Task: estimate the DFT (r2SCAN) result for orthorhombic FeMg₂ (Cmcm, No. 63).
Answer: energy of formation 0.21 eV/atom

Task: estimate the DFT (r2SCAN) result for Ba2CaSb2 (P-3m1).
Answer: energy of formation -1.17 eV/atom

Q: What does MACE-MPA-0 (machine-learned potential) give for rhombohedral TiSn₃S₅Se₃ (R3m, No. 160)?
A: The energy of formation is -0.56 eV/atom.

Q: What does DFT (r2SCAN) give for rhombohedral Be₂Cd₂S₃Te (R3m, No. 160)?
A: The energy of formation is -0.73 eV/atom.

Q: What does rVV10 give for trigonal Ba₂Al₂Se₅ (P3̄m1, No. 164)?
A: The energy of formation is -1.27 eV/atom.

Q: What does PET-OMat-S (machine-learned potential) give for BeZnGe2Sb3P (P1)?
A: The energy of formation is -0.02 eV/atom.

Task: estimate the BLYP result for tetragonal In₂GaAl₂P₅ (I4̄m2, No. 119).
Answer: energy of formation -0.54 eV/atom

Task: estimate the optB86b-vdW result for monoclinic Ga₄Si₃GeTe₄ (Cm, No. 8) (remark: doubtful: it includes the strain energy of another functional's geometry).
Answer: energy of formation -0.19 eV/atom

Q: What does r²SCAN+rVV10 give for cubic PtCuAl₂ (Fm3̄m, No. 225)?
A: The energy of formation is -0.70 eV/atom.

Q: What does rev-vdW-DF2 give for orthorhombic Ti₃WCN (Imm2, No. 44) (remark: doubtful: it includes the strain energy of another functional's geometry)?
A: The energy of formation is -0.88 eV/atom.

Q: What does DFT (r2SCAN) give for monoclinic In₂Ga₄AsP₃BiSb (C2, No. 5)?
A: The energy of formation is -0.26 eV/atom.

Task: estimate the PBEsol+D3(BJ) result for triclinic Cd₂Hg₄Se₃S₃ (P1, No. 1) (remark: doubtful: it includes the strain energy of another functional's geometry).
Answer: energy of formation -0.32 eV/atom

Task: estimate the r²SCAN+rVV10 result for orthorhombic Mn₂CoB₂ (Cmmm, No. 65).
Answer: energy of formation -0.42 eV/atom

Task: estimate the vdW-DF2 result for monoclinic gallium monoselenide (GaSe) (C2/m, No. 12).
Answer: energy of formation -0.57 eV/atom
Measurements on GaSe (phase not stated) find a formation enthalpy of -161.2 kJ/mol.

Q: What does DFT (PBEsol) give for KCuF2 (I-42d)?
A: The energy of formation is -1.70 eV/atom.

Task: estimate the r²SCAN+D3(BJ) result for orthorhombic Ca₂CdAs₂ (Cmc2₁, No. 36) (remark: doubtful: it includes the strain energy of another functional's geometry).
Answer: energy of formation -1.14 eV/atom